{"formula": "MgSc3Ni2", "sg": "P4/mmm", "xc": "PET-OMat-S (machine-learned potential)", "GH [GPa]": 35.07, "modulus of elasticity (Hill average) [GPa]": 90.34, "elastic tensor component C11 [GPa]": 131.2, "elastic tensor component C12 [GPa]": 50.33, "elastic tensor component C13 [GPa]": 53.80, "elastic tensor component C33 [GPa]": 79.62}
{"formula": "HfCo2Sn", "sg": "Pm-3m", "xc": "WC", "remark": "doubtful", "density of states within about 0.4 eV of the Fermi energy [states/eV per atom]": 0.736}
{"formula": "hafnium monosulfide", "sg": "P6_3/mmc", "xc": "MS-PBEl", "density of states within about 0.2 eV of the Fermi energy [states/eV per atom]": 0.279, "average vF [10⁵ m/s]": 5.302}
{"formula": "CuPt-ordered Ga2PAs", "sg": "R3m", "case": "at 1 GPa", "xc": "LDA", "lowest zone-center optical phonon frequency (negative if imaginary) [1/cm]": 68.19}
{"formula": "PbTi2SnO6", "sg": "Fm-3m", "case": "at 2 GPa", "xc": "r²SCAN", "computed min. direct gap [eV]": 1.551}
{"formula": "Ge2Cu3ZnO6", "sg": "P4mm", "xc": "rVV10", "density of states within about 0.4 eV of the Fermi energy [states/eV per atom]": 0.344, "spin polarization ratio near the Fermi energy [%]": -5.18}
{"formula": "Ag2SiSe3", "sg": "Cc", "case": "at 6 GPa", "xc": "HSE06", "computed energy band gap [eV]": 2.17}
{"formula": "ordered ZnS0.2Te0.8", "sg": "R-3m", "xc": "MS2", "V/N [Å^3/atom]": 21.2}
{"formula": "ordered PbSi0.25Ge0.75", "sg": "Pmm2", "xc": "SOGGA", "remark": "doubtful: it relaxed to a cell whose proportions differ from the given one's by over 8%", "density of states within about 0.2 eV of the Fermi energy [states/eV per atom]": 0.440}
{"formula": "Ca3Ni8In", "sg": "R3m", "case": "at 15 GPa", "xc": "PBEsol", "V/N [Å^3/atom]": 12.9}
{"formula": "AlPGeS", "sg": "P3m1", "case": "on the lattice of AlPSiS", "xc": "HSE06+D3", "elastic tensor component C33 [GPa]": 29.39, "elastic tensor component C44 [GPa]": 4.07, "Voigt-Reuss-Hill Poisson ratio ν_VRH": 0.277}
{"formula": "M-fergusonite lutetium niobate", "xc": "HSE12s+SOC", "remark": "doubtful", "effective mass of electrons [mₑ]": 1.42}
{"formula": "ordered Sc2Ni3Sn0.5Ge1.5", "sg": "Pm", "case": "at 4.5 GPa", "xc": "PBEsol", "density of states within about 0.4 eV of the Fermi energy [states/eV per atom]": 0.634}
{"formula": "Ti5FeZn4", "sg": "P4/mmm", "xc": "r²SCAN", "remark": "doubtful", "heat of formation [eV/atom]": -0.23}
{"formula": "Sc5Hf3O8", "sg": "R-3m", "xc": "HSE06", "heat of formation [eV/atom]": -2.60}
{"formula": "Cs3TbF6", "sg": "Fm-3m", "xc": "LDA (VWN)", "magnetic moment [μ_B/atom]": 0.60}